First-principles data

Calculations on orthorhombic intermetallic ReRh2 [Cmcm, No. 63] (-1% biaxial strain parallel to (010)) with DFT-PBEsol (remark: without LO-TO splitting) yield a highest-frequency Γ mode without LO–TO splitting of 278 1/cm.
Calculations on NiCu2In4 [R-3m] with hybrid DFT (HSE06) (remark: without LO-TO splitting) yield a highest-frequency Γ mode without LO–TO splitting of 225 1/cm.
Calculations on orthorhombic intermetallic Ni2AuCu [Cmmm, No. 65] with DFT-PBEsol (remark: without LO-TO splitting) yield a highest-frequency Γ mode without LO–TO splitting of 274 1/cm.
With r2SCAN+D3(BJ), we obtain for rhombohedral AsSb3Se2Te4 [R3m, No. 160] (remark: without LO-TO splitting) a highest-frequency Γ mode without LO–TO splitting of 199 1/cm.